Compound  Symmetry  System  Method  Remark  Result
initially clean RuAl(110) after adsorption of 16.0 O atoms per nm²  -  reaction H2O(g) → O(surface) + H2(g), A = 1.00 nm² per surface cell  RPBE//r²SCAN+rVV10  r2SCAN+rVV10 missed its lab check; a rebuilt layer, which a real surface needn't reach; r2SCAN+rVV10's magnetism here may be an artefact  mean reaction energy (from zero up to this coverage) -0.91 eV
a-TiO₂ (4.1 OH/nm²)  -  reaction [C4H9S]* + Ti(NMe2)4 → NMe2* + [C4H9S]Ti(NMe2)3 (Ti(NMe2)4 = tetrakis(dimethylamido)titanium) at a full inhibitor layer of butanethiol (bound by BuSH + OH* → C4H9S* + H2O; 2.7 per nm²), in-plane cell area 1.46 nm², pressure of the gas 10 Pa  transition-state theory on r²SCAN+rVV10  not checked against measurements; in the adsorbed product the ligand only bridges to the surface; no saddle was found; one patch of a glass that a learned potential made; the products lie above the transition state; with estimated vibrations  log10 of the net rate per site in s⁻¹, ignoring competing reactions (150 °C) 1.1; log10 of the net rate per site in s⁻¹, ignoring competing reactions (250 °C) 1.6; log10 of the net rate per site in s⁻¹, ignoring competing reactions (350 °C) 1.9
gaseous CHFCl2  -  name: dichlorofluoromethane  PBE0-D3(BJ)//ωB97X-D3(BJ)  not checked against measurements  adiabatic electron affinity (the anion is in loosely held pieces) 0.77 eV
SiHCl₂ + F⁻ channel of DEA to gaseous SiHFCl₂  -  -  PBE0-D3(BJ)//ωB97X-D3(BJ)  not checked against measurements  thermochemical threshold energy at 0 K 3.15 eV
gaseous SiMe3I  -  name: iodotrimethylsilane  ωB97X-D3(BJ)  -  zero-point energy 3.066 eV
low-density a-InGaZnO₄ (ρ = 4.75 g/cm³)  -  In atom (bonded to 6 O at 2.15 to 2.32 Å), defect-free, melt-quenched sample 7  HSE06 on r²SCAN geometries  such values missed their lab check, which had only other elements; a learned potential made the glass  quadrupole coupling C_Q of ¹¹⁵In -159 MHz
amorphous HfO₂ with no terminating surface groups  -  reaction Hf(NMe2)4 → Hf(NMe2)3* + NMe2* (dissociative adsorption), lateral cell size 1.19 nm²  r²SCAN+rVV10  one patch of a glass that a learned potential made; the saddle covers only a later part of the step; the saddle may be that of another motion; charges from the smooth valence density  total Bader charge of the atoms that came from the gas (at the transition state) 0.15 e
wurtzite GaN with 12.5% Li and 25% Ti on the cation sublattice  -  0 GPa, Ga₃₀Ti₁₂Li₆N₄₈ quasirandom supercell, single configuration, one polar domain  r2SCAN  the same calculation in r2SCAN+rVV10 missed its lab check  piezoelectric constant d31 -2.8 pm/V; piezoelectric constant d15 -1.6 pm/V
ionizing electron–AsH₂(NCO) collision in the gas phase that yields the AsH₂ cation, a neutral NCO fragment and 2 free electrons  -  -  CCSD(T)//ωB97X-D3(BJ)  not checked against measurements  thermochemical threshold energy at 0 K 12.52 eV
the reaction cyclo[CH2CH2CH2CH2CH]* → cyclo[CH2CH2CH2CHCH]* + H* on Ru(10-11)  -  -  rev-vdW-DF2  this method missed its lab check  activation barrier from the adsorbed reactant 0.11 eV
MnP-type PdGe  Pnma  r2SCAN structure, axes b < a < c  PBEsol + Boltzmann transport with a constant mean free path  the same calculation in r2SCAN missed its lab check  apparent carrier density from the size of the mean Hall coefficient at 295 K 5.24 ×10²² cm⁻³; Hall mobility at 295 K per nm of mean free path 0.778 cm²/(V s)
gaseous IrF3⁺  -  doublet, cation of: iridium trifluoride  PBE0-D3(BJ)//ωB97X-D3(BJ)  a ground state's spin is unsure  electronic energy of the quartet relative to the doublet -0.04 eV
gas-phase ion-pair formation e⁻ + Mo(PhEt) → Mo⁻ + PhEt⁺ + e⁻  -  PhEt: ethylbenzene  r²SCAN-D4//ωB97X-D3(BJ)  not checked against measurements  thermochemical threshold energy at 0 K 8.85 eV
the reaction SiClI* → SiCl* + I* on Si-terminated NiSi2(111)  -  -  harmonic transition-state theory on RPBE//rev-vdW-DF2  no saddle, as the path falls straight to the products  log10 of the forward rate constant in s⁻¹ (200 °C) 12.6; log10 of the forward rate constant in s⁻¹ (300 °C) 12.6; log10 of the forward rate constant in s⁻¹ (400 °C) 12.5; log10 of the backward rate constant in s⁻¹ (300 °C, per site at unit coverages) 10.6
gas-phase dissociative electron attachment e⁻ + BuPO3H2 → CH3CHCH2CH2P(O)(OH)2⁻ (rearranged) + H  -  parent molecule: butylphosphonic acid  CCSD(T)//ωB97X-D3(BJ)  not checked against measurements  thermochemical threshold energy at 0 K 0.78 eV
polar orthorhombic (Pca21) Hf₀.₅Zr₀.₅O₂ with Sc on 6.25% of the cation sites and compensating vacancies on 1.56% of the O sites  -  (001)-oriented film at +2% epitaxial strain, biaxial, one Hf₁₅Zr₁₅Sc₂O₆₃ special quasirandom structure, uniform switching through the Pbcm phase, oxygen ions passing through the cation planes  r2SCAN  not checked against measurements  switching barrier 170.1 meV per formula unit; energy of the reversed state relative to the start, with the dopants left in place 2.9 meV per formula unit; spontaneous polarization (half the charge switched along c) 71.2 μC/cm²